First-principles data

[r2SCAN ΔSCF on r2SCAN+rVV10 geometries] bare AlN(10-10), Xe atom (bonded to Al of the surface) of reacted XeF2 (split into Xe (on Al) and 2 × F (on Al)), coverage 1.08 per nm² (remark: not checked against measurements; other products may be lower): Xe 3d5/2 binding energy shift relative to Xe bonded to 2 F in gas-phase XeF2 = -3.99 eV, initial-state contribution to the Xe 3d5/2 core-level shift relative to Xe bonded to 2 F in gas-phase XeF2 = -2.60 eV, final-state contribution to the Xe 3d5/2 core-level shift relative to Xe bonded to 2 F in gas-phase XeF2 = -1.39 eV